| compound | system | functional | remark | thermodynamic energy threshold E_thr at 0 K [eV] |
|---|---|---|---|---|
| gas-phase dissociative ionization e⁻ + Ir(C4H6) → Ir⁺ + 1,3-C4H6 + 2 e⁻ | ligand: butadiene | B2GP-PLYP-D3(BJ)//ωB97X-D3(BJ) | not checked against measurements; includes a large, rough spin-orbit shift; a ground state's spin is unsure | 11.18 |